Simulation summary

[rev-vdW-DF2] antiparallel bilayer of Bi2SeTe2 sliding from AbCaB CbAcB to AbCaB AcBaC stacking, anion positions in capital letters, lowest atomic plane first (remark: not checked against measurements): lattice constant (fixed at the lone layer's) = 4.295 Å, change in the electrostatic potential step (vacuum above minus below) = -101.6 mV, switchable 2D polarization (half the magnitude of the change in the vertical dipole per area) = 0.450 pC/m, 2D elastic constant C11 of one layer = 60.2 N/m, 2D elastic constant C12 of one layer = 14.9 N/m
[r2SCAN] Cu substituting for Mo at the coincidence interface of tetragonal MoSi2(110) with β-Si3N4(0001), 0.53 nm² of interface per solute atom, surface cell ratio 3:1, relative rotation 29.9°, residual Si3N4 strain 3.1% / 2.8% (remark: not checked against measurements; an idealized interface, with no sites tried inside the Si3N4; the fracture surfaces are metastable; includes a transfer of charge that parted faces wouldn't have): free-surface segregation energy from a substitutional site in bulk MoSi2 (negative if bound) (solute on the Si3N4 fracture surface) = -1.43 eV
[LAK on r²SCAN geometries] a-In-Ga-O (cation ratio In:Ga = 1:2), O atom (bonded to 2 In and 2 Ga; 3.85 Å from the defect) at interstitial H (charge +1; as a hydroxyl; nearest metals Ga at 2.4 Å, Ga at 2.5 Å, In at 2.6 Å, Ga at 2.9 Å and In at 3.3 Å) (remark: such values missed their lab check; a learned potential made the glass; includes a lasting rearrangement of the glass): quadrupole coupling C_Q of ¹⁷O = -2.32 MHz
[rev-vdW-DF2] CHOH on Cp-precovered Ru(10-15) (1.8 Cp/nm²), slab cell with a surface area of 1.69 nm² (remark: this method missed its lab check on clean surfaces; the clean surface's cell may differ in width): change in adsorption energy from the clean surface (positive if weaker) = -0.06 eV
[optB88-vdW//rev-vdW-DF2] dissociation of Al(CH3CH(CH2)CH3)F2* into AlF2* and CH3CH(CH2)CH3* on Al-terminated NiAl(100) (remark: the same calculation in rev-vdW-DF2 missed its lab check): activation barrier from the adsorbed reactant = 0.77 eV, energy of the transition state relative to the gas-phase reactant = -1.98 eV
[transition-state theory with Eckart tunneling on PW6B95-D3(BJ)//ωB97X-D3(BJ)] the gas-phase oxidative addition RhCp(CO) + H2S → RhHCp(SH)(CO) (remark: the same calculation in ωB97M-V missed its lab check on rates; in ωB97M-V at 300 °C it's limited by collisions, so only an upper bound; overstated, as the saddle lies below the reactants; may be far slower at low pressure): log10 of the rate constant in cm³ molecule⁻¹ s⁻¹ (100 °C, high-pressure limit) = -9.4, log10 of the rate constant in cm³ molecule⁻¹ s⁻¹ (200 °C, high-pressure limit) = -9.3, log10 of the rate constant in cm³ molecule⁻¹ s⁻¹ (300 °C, high-pressure limit) = -9.3, log10 of the rate constant in cm³ molecule⁻¹ s⁻¹ (400 °C, high-pressure limit) = -9.3
[LAK on r²SCAN geometries] Si3Ge (P-4m2) with P on 1.04% of the Si sites (3.8×10²⁰ cm⁻³), ordered alloy, periodic array of neutral dopants, site beside 4 Si, at the undoped r2SCAN lattice, site symmetry -42m, no spin-orbit coupling (remark: the same calculation in HSE06 missed its lab check; another form is close in energy, and other methods may prefer it): optical effective mass along c (undoped host with as many electrons in rigid bands) = 0.368 m_e, optical effective mass perpendicular to c (undoped host with as many electrons in rigid bands) = 0.487 m_e
[HSE06 + one-dimensional multiphonon theory] α-quartz SiO2 (P3221), S on O's site next to Zr on Si's site, net spin 1 μB at charge +1 and 0 μB at charge 0 (remark: it has rearranged away from the named sites; one vibration describes it poorly; depends on where the coupling is taken; such values missed their lab check badly, and real capture can be far faster): direct multiphonon capture cross-section at 300 K (hole capture at charge 0) = 4.9e-17 cm², direct multiphonon capture cross-section at 150 K (hole capture at charge 0) = 5.1e-17 cm², direct multiphonon capture cross-section at 450 K (hole capture at charge 0) = 5.6e-17 cm², direct multiphonon capture coefficient at 300 K (hole capture at charge 0) = 2.8e-10 cm³/s, activation energy of the capture cross-section near 300 K (hole capture at charge 0) = 0.00 eV
[r²SCAN with semicore states] a-In-Ga-O (cation ratio In:Ga = 1:1), O atom (bonded to 1 In and 3 Ga at 1.95 to 2.33 Å), defect-free, melt-quenched sample 5 (remark: such values missed their lab check; a learned potential made the glass): quadrupole coupling C_Q of ¹⁷O = 2.72 MHz
[ωB97M-V//r²SCAN+rVV10] α-AlF3(01-12) at its sixfold site, reaction Al(CO)* + 3 F* → Al vacancy + AlF3(CO)(g) at a top Al atom (originally bonded to 6 F), 1.92 nm² cell (remark: not checked against measurements; a state may be metastable): desorption energy of the etch product = 5.18 eV
[optB86b-vdW on r²SCAN geometries] TiB2 (P6/mmm), Mg migration by the interstitial mechanism (remark: not checked against measurements; may not be converged with the cell's size): solution energy at the highest saddle (against bulk Mg) = 12.12 eV
[RPBE//rev-vdW-DF2] elementary step SiH2I2* → SiHI2* + H* on CoSi(100) (Co/Si termination, I precoverage 5.1 nm⁻²), slab cell with a surface area of 1.17 nm² (remark: it may split as it lands; the layer rearranges into a higher form than its reference, and a lower one may exist; the search may have missed a lower arrangement of the layer; the reactant is unbound in this method, so this means little): activation barrier from the adsorbed reactant = 1.62 eV
[r2SCAN] amorphous Ga-Zn oxide (Ga:Zn = 1:5), O atom (bonded to 1 Ga and 3 Zn; 2.82 Å from the defect) at an O vacancy holding two H (charge +2; as one H on metal and a hydroxyl; the missing O was bonded to 2 Ga and 1 Zn; nearest metals Ga at 1.7 Å, Zn at 2.0 Å, Ga at 2.9 Å, Zn at 3.0 Å and Ga at 3.3 Å) (remark: not checked against measurements; a learned potential made the glass; without the cell's charged background, about 0.2 eV higher per unit of positive charge; with the core hole its sign may differ): initial-state O 1s binding-energy shift (relative to its element's mean in the defect-free film) = 0.64 eV, initial-state O 1s binding-energy shift (relative to the same atom without the defect) = 0.04 eV
[HSE06] V_O near the a-Al2O3/a-InGaZnO4 interface, in the amorphous Al2O3, 0.4 Å away from interface 2 (remark: one site in one model; one charge is only metastable; the defect moves or rebonds away from this site; includes a wider rearrangement of the stack; an unsure charge correction; a lower structure may be missing; this method missed its lab check): transition level above valence band of amorphous InGaZnO4 (+2/0) = 3.73 eV
[scalar-relativistic r²SCAN] isolated Re⁰–Tl⁰ atom pair, lowest-energy spin-unrestricted solution found: net number of unpaired spins (1 Å apart) = 2, net number of unpaired spins (1.1 Å apart) = 2, net number of unpaired spins (1.2 Å apart) = 2, net number of unpaired spins (1.3 Å apart) = 2, net number of unpaired spins (1.5 Å apart) = 2, net number of unpaired spins (2 Å apart) = 4
[HSE06] substitutional N on an O site near the amorphous SiO2/amorphous InGaZnO4 interface, 0.3 Å into the amorphous SiO2 from interface 1, at a site bonded to 1 In + 1 Si + 1 Zn, Fermi level at the VBM of amorphous InGaZnO4, against N2 molecules and O2 molecules (remark: one site in one model; not checked against measurements): formation energy (charge 0) = 4.89 eV
[r2SCAN] pristine Cu(111), one impact of a neutral 50 eV Ar atom, at peak projectile force in an impact at 55° to the surface normal on a slab at 0 K, incoming line at perpendicular distances of 1.26 and 0.38 Å from two uppermost Cu atoms (remark: not checked against measurements; one trajectory, not a mean): potential energy (relative to the slab at rest and the projectile far away) = 13.04 eV
[HSE06 (partly with r²SCAN force constants) + T-matrix and Boltzmann transport] α-alumina, vanadium at the Al position, charge q = 0, 2S = 2, n_def = 1×10²⁰ cm⁻³ (remark: the same calculation in r2SCAN missed its lab check; leaves out scattering by the defect's spin or reorientation): mean phonon-defect scattering rate (2 THz) = 0.14 ns⁻¹, mean phonon-defect scattering rate (3 THz) = 0.76 ns⁻¹, mean phonon-defect scattering rate (4 THz) = 2.9 ns⁻¹, mean phonon-defect scattering rate (6 THz) = 32 ns⁻¹, mean phonon-defect scattering rate (8 THz) = 68 ns⁻¹, mean phonon-defect scattering rate (12 THz) = 62 ns⁻¹
[r²SCAN with semicore states] amorphous In-Zn oxide (In:Zn = 2:1), In atom (bonded to 4 O at 2.00 to 2.14 Å), defect-free, quenched sample 7 (remark: such values missed their lab check, which had only other elements; a learned potential made the glass): quadrupole coupling C_Q of ¹¹⁵In = -376 MHz
[PBEsol on HSE06 geometries] cubic yttrium oxide, Ca at the Y position paired with N at the O position (Ca_Y–N_O), charge +2, spin 1, on the Y site with 6 O at a mean 2.28 Å, about C1 symmetry, nucleus: Y with 5 O at 2.13 to 2.28 Å and 1 N at 2.67 Å, 2.67 Å from the atom with the most spin (remark: the isotropic part lacks core polarization): isotropic ⁸⁹Y hyperfine coupling a = -3.03 MHz, axial ⁸⁹Y hyperfine coupling b (A∥ = a + 2b) = -1.25 MHz
[PBEsol (partly with r²SCAN force constants) + T-matrix] C (Fd-3m), interstitial Fe, neutral, 2 unpaired electrons (remark: not checked against measurements; leaves out scattering by the defect's spin or reorientation; from a small supercell, whose images affect the defect strongly): lowest resonant phonon-scattering frequency (sharp or broad, from the scattering phase shifts) = 7.2 THz
[CCSD(T)//ωB97X-D3(BJ)] HfF4 + Ga(CH3)3 → Hf(CH3)F3 + Ga(CH3)2F (gas-phase ligand exchange) (remark: not checked against measurements): reaction enthalpy at 298 K = 86.7 kJ/mol
[r²SCAN+rVV10] fluorinated wurtzite ZnO(10-10) with 11.9 F/nm², ligand transfer F* + B(CH3)3 → CH3* + BF(CH3)2, which hands CH3 to a top Zn atom (originally bonded to 4 F and 1 O), 1.34 nm² slab cell (remark: not checked against measurements; the surface is metastable, as it has a lower form): energy of the most strongly bound state found (relative to the separated reactants) = -0.81 eV, reaction energy (from the most strongly bound state found to the separated products) = 0.79 eV
[rev-vdW-DF2 on r²SCAN+rVV10 geometries] SnO2 with an amorphous structure, one N2 molecule, diffusion bottleneck in a single cell, its center 1.64 Å from the closest atom of the guest-free glass, closest contact d(N–O) = 2.26 Å (remark: not checked against measurements; a learned potential made the glass; for the intact gas, which may also react with the glass; what the saddle joins is unconfirmed; the top is approximate, as no saddle converged): barrier to permeation (highest point of the easiest path through the glass, relative to the free gas) = 3.64 eV, barrier to diffusion (highest point of the easiest path through the glass, relative to the lowest site) = 2.61 eV
[r2SCAN] amorphous indium gallium zinc oxide with an atomic ratio of In:Ga:Zn = 1:1:4, Zn atom (neighbours O at 1.97, 1.98, 1.99 and 2.01 Å; nearest metal Ga at 2.83 Å; 5.25 Å from the defect) at an O vacancy with one H 2.2 Å away (charge 0; as H on metal; the missing O was bonded to 4 Zn; the metals nearest to the vacant site are Zn at 1.5 Å, Zn at 2.3 Å, Zn at 2.9 Å, Zn at 3.1 Å and Zn at 3.2 Å) (remark: not checked against measurements; a learned potential made the glass; it may ionize in a larger cell; the isotropic part lacks core polarization; this form is never the stable one in HSE06): isotropic ⁶⁷Zn hyperfine coupling = 29.2 MHz, principal ⁶⁷Zn hyperfine value (smallest in size) = 28.5 MHz, principal ⁶⁷Zn hyperfine value (middle in size) = 28.6 MHz, principal ⁶⁷Zn hyperfine value (largest in size) = 30.4 MHz
[r2SCAN] amorphous gallium zinc oxide (2:1 Ga:Zn) with one O replaced by F, O site, d(Ga–O) = 1.82, 1.95 Å and d(Zn–O) = 1.98 Å in the defect-free cell (remark: a learned potential made the glass; not checked against measurements; one site in one model): Fermi level, counted upwards from the conduction band minimum, at which the ion takes two electrons and parts into a neutral O vacancy and a distant ion (charge +1) = 0.42 eV
[r²SCAN with semicore states] amorphous indium gallium zinc oxide with an atomic ratio of In:Ga:Zn = 2:3:1, Ga atom (bonded to 5 O at 1.90 to 2.00 Å), defect-free, melt-quenched sample 4 (remark: such values missed their lab check; a learned potential made the glass): quadrupole coupling C_Q of ⁷¹Ga = -17.0 MHz
[rev-vdW-DF2] bare monoclinic ZrO2(-111), ordered monolayer of C6H6O (R-OH → RO* + H*, R = phenyl, H* on a surface anion), 2.25 molecules per nm², 1 per cell (remark: not checked against measurements): reaction energy per molecule (from the uncoated surface and the gas, negative if favourable) = -2.00 eV, reaction energy per area (from the uncoated surface and the gas, negative if favourable) = -4.5 eV/nm²
[r²SCAN on HSE06 geometries] gallium arsenide (GaAs), Fe interstitial (Fe_i), charge +1, spin 3/2, about C3v symmetry, nucleus: Ga with 4 As at 2.41 to 2.53 Å and 1 Fe at 2.56 Å, 2.56 Å from the atom with the most spin, mean of 3 alike: net spin on the atom (in its Voronoi cell) = -0.004 electrons
[ωB97X-D3(BJ)] the reactant complex of the gas-phase ligand exchange Mo(CH3)F5 + Al(CH3)3 → Mo(CH3)2F4 + Al(CH3)2F, singlet: Mo-F distance (bond that the reaction breaks) = 1.95 Å, Mo-F Mayer bond order (bond that the reaction breaks) = 0.60, Al-C distance (bond that the reaction breaks) = 1.98 Å, Al-C Mayer bond order (bond that the reaction breaks) = 1.00, Mo-C distance (bond that the reaction forms) = 3.48 Å, Mo-C Mayer bond order (bond that the reaction forms) = 0.07
[HSE06] Si₂=N• dangling bond with added H near the polar-face Si3N4/Al0.25Ga0.75N interface, 1.8 Å deep in a-Si3N4 on N-face Al0.25Ga0.75N (000-1), interface 2 (remark: one site in one model; a lower structure may be missing; not checked against measurements): passivation reaction energy (negative if exothermic) exchanging atoms with H2 molecules (Fermi level at mid-gap of Al0.25Ga0.75N) = -2.25 eV
[HSE06 on r²SCAN geometries] amorphous Ga-Zn oxide (Ga:Zn = 1:1), O atom (bonded to 2 Ga and 1 Zn; 3.98 Å from the defect) at an O vacancy holding one H (charge -1; as H on metal; the missing O was bonded to 1 Ga and 3 Zn; nearest metals Zn at 1.7 Å, Ga at 1.7 Å, Zn at 1.8 Å, Zn at 2.1 Å and Zn at 3.7 Å) (remark: such values missed their lab check; a learned potential made the glass; it may ionize in a larger cell; metals trap two of the electrons): quadrupole coupling C_Q of ¹⁷O = 5.51 MHz